Simulation summary

We ran PBE+U on FeRuBr6 (space group C2/m) (remark: the magnetic order is undecided) and found that its magnetic moment is 0.00 Bohr magnetons per atom.
When NdOs2B2 (space group Fddd) is calculated with PBE (remark: 4f moments left out), the magnetic moment is 0.00 Bohr magnetons per atom.
When NiRe5 (space group P-62m) is calculated with r2SCAN, the density is 19.54 g/cm^3, the energy above the convex hull of competing phases is 54 meV atom⁻¹, the atomisation energy per atom is 7.09 eV atom⁻¹ and the DOS(EF) is 0.77 per eV per atom.
When BRh2Y (space group Pnma) is calculated with r2SCAN, the V/N is 14.5 A^3/atom.
We ran r2SCAN on BeMoN2 (space group R3m) and found that its V/N is 8.8 A^3/atom.
When CuMn2Te4Tl (space group Imma) is calculated with r2SCAN+rVV10, the computed energy gap is 0.00 eV.
When AgI (phase not stated) is measured, the electronic permittivity is 4.9. When rock-salt silver(I) iodide is calculated with r2SCAN, the r2SCAN high-frequency relative permittivity is 6.61.
We ran r2SCAN on tantalum arsenide (TaAs) (space group I41md) and found that its density is 12.25 g/cm^3, its energy above the convex hull of competing phases is -54 meV atom⁻¹, its atomisation energy per atom is 6.05 eV atom⁻¹ and its DOS(EF) is 0.05 per eV per atom.
When Cs2Al2SiAs4 (space group Ibam) is calculated with r2SCAN+rVV10, the density is 4.26 g/cm^3, the energy above the convex hull of competing phases is -27 meV atom⁻¹ and the atomisation energy per atom is 3.54 eV atom⁻¹.
Measurements on Cs2MnBr4 (Pnma) find a density of 3.92 g/cm³ (orthorhombic, X-ray density). We ran r2SCAN+rVV10 on cesium tetrabromomanganate(II) (Cs2MnBr4) (space group Pnma) and found that its density is 4.02 g/cm^3, its energy above the convex hull of competing phases is 19 meV atom⁻¹ and its atomisation energy per atom is 3.29 eV atom⁻¹.
We ran r2SCAN on GaIrLu (space group Pnma) (non-spin-polarized) and found that its elastic shear modulus is 39 GPa and its elastic modulus (E) is 106 GPa.
When β-manganese pyrovanadate is calculated with r2SCAN, the magnetic moment is 0.00 Bohr magnetons per atom.
We ran r2SCAN+U on nickel stannate (NiSnO3) (space group R-3) and found that its ΔEf is -1.62 eV atom⁻¹.
We ran r2SCAN+rVV10 on Br8C4O4Os3 (space group P1) and found that its density is 4.88 g/cm^3 and its atomisation energy per atom is 4.75 eV atom⁻¹.
We ran r2SCAN on Ge2Li2Mg3 (space group Ibam) and found that its ΔEf is -0.35 eV atom⁻¹.
When CrKTe2 (space group R-3m) is calculated with r2SCAN, the density is 4.85 g/cm^3, the energy above the convex hull of competing phases is -38 meV atom⁻¹ and the atomisation energy per atom is 3.03 eV atom⁻¹.